Computed values

rev-vdW-DF2 run on CH3N(CH2)CHCH adsorbed on Co/Si-terminated CoSi2(110) finished: minimum adsorbate–surface C–Si distance = 1.88 Å, minimum adsorbate–surface C–Co distance = 2.03 Å, minimum adsorbate–surface N–Si distance = 1.93 Å, C-C bond length of the adsorbed species = 1.44 Å, longest C-N bond length in the adsorbate = 1.51 Å
DFT (PBEsol) run on bare Mo(110), band of the symmetric Mo-N stretch of NH2 bonded to two Mo (one mode per cell) at the reacting site after the step NH3 → NH2* + H* (NH3 dissociates at a bond to H), 1.1 nm² cell (remark: not checked against measurements; the product may have lower forms) finished: IR intensity per cell from the dynamic dipole normal to the surface = 0.6 km/mol
DFT (r2SCAN) run on a-InGaZnO (In:Ga:Zn = 2:3:1), O atom (bonded to 1 In, 1 Ga and 1 Zn at 1.84 to 2.07 Å), melt-quench model no. 7, without defects (remark: such values missed their lab check; a learned potential made the glass) finished: ¹⁷O C_Q = 5.49 MHz, EFG asymmetry parameter η = 0.83
r2SCAN-D4//ωB97X-D3(BJ) run on pre-reaction complex of the gas-phase oxidative addition W(CO)5 + HBr → WHBr(CO)5, calculated as a singlet (remark: not checked against measurements) finished: relative enthalpy at 298 K (vs. separated reactants) = -65.4 kJ/mol
HSE06 on r2SCAN geometries run on a-InGaZnO (In:Ga:Zn = 5:1:6), O atom (bonded to 1 In, 1 Ga and 2 Zn; 2.79 Å from the defect) at an O vacancy with one H 2.6 Å away (charge -1; as H on metal; the missing O was bonded to 2 In and 2 Zn; the metals nearest to the vacant site are In at 1.6 Å, In at 1.9 Å, Zn at 2.6 Å, Zn at 2.7 Å and Zn at 2.9 Å) (remark: such values missed their lab check; a learned potential made the glass; it may ionize in a larger cell; metals trap two of the electrons, and in HSE06 such forms are almost never as stable as charge +1) finished: ¹⁷O C_Q = -1.94 MHz
r2SCAN ΔSCF on r2SCAN+rVV10 geometries run on hydroxylated wurtzite ZnO(0001) with a bridging OH density of 5.6 × 10¹⁴ cm⁻², surface Zn atom (bonded to 3 O, and to O of the adsorbate; 1.2 Å below the adsorbate-free surface's top heavy atom; one of 2 alike) beside intact adsorbed HCOOH, adsorbed at an areal density of 0.92/nm² (remark: the slab has an unscreened polarization field; the slab's own field lowers the top's lines by roughly 0.2 eV against the substrate's; at best metastable, as a reacted form is lower; a bond of the surface opens) finished: Zn 2p3/2 binding energy shift relative to the substrate peak = 0.23 eV, initial-state term of ΔEB(Zn 2p3/2) relative to the substrate line = -0.03 eV
r2SCAN on r2SCAN+rVV10 geometries run on am-Al2O3 with a surface OH concentration of 7.2 per nm², surface O atom (bonded to Al, and to Si of the adsorbate; level with the adsorbate-free surface's top heavy atom) beside the adsorbed product of the step O-H* + Si2Cl6 → O-Si(SiCl3)Cl2* + HCl (SiCl3 = trichlorosilyl), adsorbed at an areal density of 0.90/nm² (remark: one small patch, and a learned potential made the glass; the surface is metastable, as it has a lower form; the product may have lower forms) finished: Bader charge on O in the ground state = -1.60 e, Bader charge of O with the core hole (hole charge included) = -0.90 e
rev-vdW-DF2 run on bilayer of GaSe-type GaInSe2 (Se-Ga-In-Se from the bottom) on GaSe-type GaInSe2 (Se-In-Ga-Se from the bottom) in AbbA BaaB stacking, stacking listed bottom to top, anions in uppercase (remark: not checked against measurements) finished: interlayer C-mode frequency (rigid-layer approximation) = 12.0 1/cm, LB mode frequency (rigid-layer approximation) = 24.2 1/cm
HSE06 on r2SCAN geometries run on a-Ga-Zn-O (cation ratio Ga:Zn = 1:1), O atom (bonded to 2 Ga and 2 Zn; 2.80 Å from the defect) at an O vacancy holding one H (charge -1; as H on metal; the missing O was bonded to 2 Ga and 2 Zn; nearest metals Ga at 1.7 Å, Zn at 2.1 Å, Ga at 2.3 Å, Zn at 2.4 Å and Zn at 2.8 Å) (remark: such values missed their lab check; a learned potential made the glass; it may ionize in a larger cell; metals trap two of the electrons) finished: ¹⁷O C_Q = 3.16 MHz
r2SCAN+rVV10 run on hydroxylated hexagonal La2O3(0001), with 10.0 OH per nm², reaction O-H* + AlEt3 → O-AlEt2* + C2H6 (first ligand exchange), 1.20 nm² cell finished: d(H–C) at the TS (bond formed) = 1.65 Å, d(Al–O) at the TS (bond formed) = 1.89 Å, TS bond length of the O–H bond that is cleaved = 1.06 Å, TS bond length of the Al–C bond that is cleaved = 2.33 Å, lower bound on the size of the imaginary frequency along the reaction coordinate at the TS = 334 1/cm
DFT (r2SCAN) run on N at the Σ19 (331)[1-10] symmetric tilt grain boundary in fcc Cu, most stable site, one solute atom per 1.11 nm² finished: nearest Cu neighbour distance from the N solute = 2.04 Å, Bader charge on the N solute atom = -1.20 e, atomic volume of the N solute (Voronoi) = 8.4 Å3
TASK run on NH-decorated O vacancy near the interface of monoclinic HfO2(001) on an amorphous SiO2 layer, interface 1, 0.7 Å deep in the monoclinic HfO2 (remark: one site in one model; shallow levels aren't counted; the passivant doesn't stay bonded at the defect; the defect moves or rebonds away from this site; includes a wider rearrangement of the stack) finished: stable charge state (EF at VBM of monoclinic HfO2) = 5 e, stable charge state at EF = E_CBM of monoclinic HfO2 = -2 e